DFT results

formula & symmetry & functional & electronic DOS at the Fermi energy [per eV per atom] \\
\hline
ordered Mg0.25Zn0.75 & Pmmn & r2SCAN & 0.24 \\
La2Rh2O7 & Fd-3m & r2SCAN & 0.25 \\
Ba2SiP3 & Cmce & r2SCAN+rVV10 & 0.38 \\
La6Co13In & I4/mcm & r2SCAN & 0.68 \\
Co5Hf & P6/mmm & r2SCAN & 1.05 \\
Fe2NbY & P4/mmm & r2SCAN & 0.82 \\
Sn2HfMg & R-3m & r2SCAN & 0.36 \\
Ni2Ca3Ge8 & Cmmm & r2SCAN & 0.31 \\
InRh2Ca8 & C2 & r2SCAN & 0.66 \\
ZnNi3La2As4 & P-4m2 & r2SCAN & 0.40 \\
In7Ag4La3 & C2/m & r2SCAN & 0.44 \\
Ga2IrOsNb2Li2 & P-4m2 & r2SCAN & 0.56 \\
Ru3Y2Si & R-3m & r2SCAN & 0.81 \\
ScNbRu2 & Pmma & r2SCAN & 0.28 \\
ZnPt2Co & Pmmm & r2SCAN & 0.36 \\
Pb4HgK3 & Pmmn & r2SCAN & 0.31 \\
Al2Hg2Ac & P4/nmm & r2SCAN & 0.31 \\
Eu2OI2 & Ibam & r2SCAN+rVV10 & 0.13 \\
Hf3RhGe3 & C2/m & r2SCAN & 0.39 \\
Mg3Y2La3 & Immm & r2SCAN & 1.19 \\
Sn4Mg2Sr & C2/c & r2SCAN & 0.39 \\
CoMnMo & Imma & r2SCAN & 0.58 \\
Ni2YSrP2 & P6_3/mmc & r2SCAN & 0.30 \\
Zn3CuLa2 & Fmmm & r2SCAN & 0.72 \\